InGaZnO4 (amorphous, low density, 5.24 g/cm³), In atom (neighbours O at 2.14, 2.18, 2.22, 2.23, 2.27 and 2.51 Å; nearest metal Ga at 2.97 Å; 5.29 Å from the defect) at an O vacancy (charge +1; the missing O was bonded to 1 Ga and 2 Zn; nearest metals Ga at 1.8 Å, Zn at 2.0 Å, Zn at 2.2 Å, Zn at 3.0 Å and Ga at 3.6 Å) by DFT (r2SCAN) (remark: a learned potential made the glass; this form is never the stable one in HSE06) => s contribution to the local spin moment in the PAW sphere 0.002 electrons, p component of the local spin magnetization in the PAW sphere 0.000 electrons, spin-up minus spin-down d occupation in the atom's PAW sphere 0.000 electrons
gaseous IrI3, name: iridium triiodide by PBE0-D3(BJ)//ωB97X-D3(BJ) (remark: a ground state's spin is unsure) => relative electronic energy of the triplet (singlet = 0) -0.10 eV, quintet-state electronic energy relative to the singlet state 0.07 eV